| crystal | symmetry | system | functional | remark | formation energy relative to the most stable Pd site in the extreme Ni-rich limit, where a native defect has zero formation energy [eV] | formation energy relative to the most stable Pd site in the extreme Si-rich limit, where a native defect has zero formation energy [eV] | defect formation energy relative to the lowest-energy Pd site, with chemical potentials halfway between their extremes [eV] |
|---|---|---|---|---|---|---|---|
| NiSi | Pnma | Pd on Si's site | PBEsol | not checked against measurements | 0.00 | 3.84 | 1.78 |